| Formula | Space group | System | Functional | Calculated band gap [eV] |
|---|---|---|---|---|
| Al2 Nb1 Ta2 W3 | #6 | - | HSE12s | 0.00 |
| V5S4Se6 | P3m1 | on the lattice of Sn5S4Se6 | MS0 | 0.00 |
| Cd1 Pb5 Se6 | #164 | pressure: 2 GPa | HSE06 | 0.75 |
| Pt2 Se6 Zr1 | #12 | -1.2% isotropic strain within the (001) plane | r2SCAN | 0.78 |